Calculated properties

## CsCl-type PdMg, cell and coordinates from the r²SCAN meta-GGA
hybrid DFT (HSE06) results
remark: the lattice has imaginary phonons at 295 K in one or more functionals
mean Fermi velocity: 11.4 ×10⁵ m/s

## isolated Pt atom on defective free-standing ML 1H-MoTe₂ (one V_Te, upper Te sublayer)
RPBE on r2SCAN+rVV10 geometries results
remark: the same calculation in r2SCAN+rVV10 missed its lab check
binding energy (at its deepest site, against the free atom, positive if bound): 5.04 eV
energy relative to the free atom (at the transition state for passing through): -1.90 eV
energy relative to an adatom on the pristine sheet (at its deepest site): -2.41 eV
energy relative to an adatom on the pristine sheet (at the transition state for passing through): 0.73 eV

## amorphous MoO₃ surface bearing 4.1 OH groups per square nanometer, a model of the native oxide on Mo metal, tricarbonyl(2,3-dimethylbutadiene)ruthenium adsorbed, A = 1.46 nm² per cell
transition-state theory on HSE06-D3(BJ)//r2SCAN+rVV10 results
remark: not checked against measurements; an electron probably moves on adsorption; one patch of a glass that a learned potential made
Arrhenius activation energy of molecular desorption (250 °C): 0.74 eV
log10 of the rate constant of molecular desorption in s⁻¹ (150 °C): 9.7
log10 of the rate constant of molecular desorption in s⁻¹ (250 °C): 11.4
log10 of the rate constant of molecular desorption in s⁻¹ (350 °C): 12.6

## unsaturated bond on a Si atom bonded to three other Si atoms, close to the interface of Al₂O₃ on Si(001), 0.9 Å into the Si from interface 1, the upper (001) face of Si against Al2O3, total charge 0, reaction: Si• + HF → Si-F + H
DFT (r2SCAN) results
remark: one path at one site in one model; the released atom ends up bonded, not free; more than one step, with one saddle converged; not checked against measurements
reverse barrier: 0.43 eV

## gas-phase reaction SiH3(NMe2) + HF → SiH3F + HNMe2
PBE0-D3(BJ) results
remark: not checked against measurements
reaction enthalpy at 298 K: -70.4 kJ/mol
reaction entropy at 298 K and 1 bar: 10 J/(mol K)

## clean Si(001)-2×1, band of the rock of SiH2 bonded to Cl and Si (mixed with the motion of the slab's own bonds; one mode per cell) at the reacting site after the step SiH3Cl(g) → SiH2Cl* + H* (at the two atoms of one dimer (bare Si and bare Si)), 2.4 nm² cell
DFT (PBEsol) results
remark: not checked against measurements; the product may have lower forms
infrared intensity (per cell, field normal to the surface): 1.4 km/mol

## non-crystalline In–Ga–Zn oxide with [In]:[Ga]:[Zn] = 1:4:1, In atom (bonded to 6 O; 2.58 Å from the defect) at an O vacancy holding two H (charge +2; as one H on metal and a hydroxyl; the missing O was bonded to 1 In and 2 Ga; nearest metals Ga at 1.6 Å, Ga at 2.0 Å, In at 2.6 Å, Ga at 3.2 Å and Ga at 3.3 Å)
DFT (r2SCAN) results
remark: such values missed their lab check, which had only other elements; a learned potential made the glass
quadrupole coupling C_Q of ¹¹⁵In: 231 MHz
field-gradient asymmetry η: 0.18

## NH₂ adsorbed on Al-terminated γ-TiAl(110)
rev-vdW-DF2 results
net Bader charge on the adsorbate: -0.90 e
work function change on adsorption (one adsorbate per 1.37 nm²): -0.33 eV
highest harmonic wavenumber of the adsorbate: 3400 cm-1

## Si–F bond cleavage in Si(OH)₂F-F by OH⁻ in aqueous solution, plus 3 explicit H2O, etchant conc. 1 M, proceeding associatively
B3LYP-D4/C-PCM results
remark: this method missed its lab check
Gibbs energy rise at 25 °C (between the two points that set ωB97M-V's barrier): 60.6 kJ/mol

## rubidium–bismuth neutral-atom pair in isolation, lowest-energy state found, zero impact parameter, as a function of c.m. collision energy
scalar-relativistic r2SCAN results
remark: not checked against measurements
distance of closest approach (at 300 eV): 0.992 Å
distance of closest approach (at 1000 eV): 0.733 Å
distance of closest approach (at 3000 eV): 0.530 Å

## elementary step CH₃NH₂* + * → CH₂NH₂* + H* on Mo(321)
harmonic transition-state theory on r2SCAN+rVV10//rev-vdW-DF2 results
remark: the same calculation in rev-vdW-DF2 missed its lab check on barriers
log10 of the forward rate constant in s⁻¹ (200 °C): 6.9
log10 of the forward rate constant in s⁻¹ (300 °C): 7.8
log10 of the forward rate constant in s⁻¹ (400 °C): 8.4
log10 of the backward rate constant in s⁻¹ (300 °C, per site at unit coverages): -0.4
log10 of the reaction probability per collision from the gas (300 °C): 0.0

## non-crystalline InGaZnO₄, In atom (bonded to 5 O; 3.29 Å from the defect) at an O vacancy holding one H (charge -1; as H on metal; the missing O was bonded to 1 In, 1 Ga and 1 Zn; nearest metals In at 1.8 Å, Zn at 1.9 Å, Ga at 2.1 Å, In at 2.7 Å and In at 3.5 Å)
DFT (r2SCAN) results
remark: not checked against measurements; a learned potential made the glass; it may ionize in a larger cell; metals trap two of the electrons, and in HSE06 such forms are almost never as stable as charge +1; without the cell's charged background, about 0.2 eV higher per unit of positive charge; with the core hole its sign may differ
initial-state In 1s binding-energy shift (relative to its element's mean in the defect-free film): 0.20 eV
initial-state In 1s binding-energy shift (relative to the same atom without the defect): 0.16 eV

## zinc-blende SiGe (F-43m), interstitial O, an ordered alloy, charge 0, Cs symmetry, local vibrational mode: the highest of 2, mainly a stretch of Si-O
DFT (r2SCAN) results
isotope shift of the harmonic wavenumber (¹⁸O in place of ¹⁶O at the defect's O): -45.4 cm-1
isotope shift of the harmonic wavenumber (³⁰Si in place of ²⁸Si at a Si 1.61 Å from the defect's O): -7.1 cm-1

## RuH₂(PF₃)₄ on CsCl-type RuSi(110) terminated by both Ru and Si
detailed balance with unit sticking on rev-vdW-DF2 results
remark: this method missed its lab check on binding energies
log10 of the desorption rate constant in s⁻¹ (200 °C): 10.3
log10 of the desorption rate constant in s⁻¹ (300 °C): 11.8
log10 of the desorption rate constant in s⁻¹ (400 °C): 12.8

## Ru(CO)₃ + CH₃CH₂I → Ru(C₂H₅)I(CO)₃ (gas phase, oxidative addition)
r2SCAN-D4//ωB97X-D3(BJ) results
remark: the same calculation in ωB97M-V missed its lab check on transition metals' reaction enthalpies
reaction enthalpy at 298 K: -220.5 kJ/mol

## amorphous Ga-Zn-O with Ga:Zn = 5:1, O atom (bonded to 3 Ga; 3.42 Å from the defect) (the lower in shift of 2 such) at an O vacancy holding one H (charge +1; as H on metal; the missing O was bonded to 2 Ga and 1 Zn; nearest metals Ga at 1.9 Å, Ga at 2.0 Å, Ga at 3.2 Å, Ga at 3.3 Å and Zn at 3.5 Å)
DFT (r2SCAN) results
remark: not checked against measurements; a learned potential made the glass; without the cell's charged background, about 0.2 eV higher per unit of positive charge; with the core hole its sign may differ
initial-state O 1s binding-energy shift (relative to its element's mean in the defect-free film): -0.17 eV
initial-state O 1s binding-energy shift (relative to the same atom without the defect): -0.05 eV